Calculated properties

Compound  Symmetry  Case  Method  Remark  Electron band mass [mₑ]  observed
Cl2GeLa2  R-3m  +2.4% (0001) biaxial strain  HSE06+D3  -  0.45  -
AgAlS2  P3m1  -  TASK  doubtful  0.27  -
NaPbSb  P6_3mc  -  mTASK  -  0.25  -
PS3F  Pc  +3.6% biaxial strain in the (100) plane  HSE06+D3  -  1.53  -
LiSnNO  Pmmn  on the lattice of LiTiNO  r²SCAN  -  0.34  -
HfZrS3Se  Pm  -  rev-vdW-DF2  doubtful  0.57  -
In3AlP3As  P3m1  -  r2SCAN+D4  -  0.11  -
β-SSn  -  +2% biaxial (010) strain at constant perpendicular cell length  GGA-PBEsol  doubtful  0.19  unstrained SSn (Pnma): electron mass 0.45 m_e (density-of-states, approximate)
CSe2  R-3m  -  r2SCAN+D3(BJ)  -  1.39  -
Cu2O4ScY  P-3m1  -1.2% (0001) biaxial strain  TASK  -  0.98  -
C2N2S3  Pnma  at 6 GPa  rVV10  doubtful  0.66  -
Bi2Se3  P31c  +2% biaxial strain in the (10-10) plane  r²SCAN  -  0.27  unstrained Bi2Se3 (trigonal, R-3m): electron mass 0.15 m_e (density-of-states)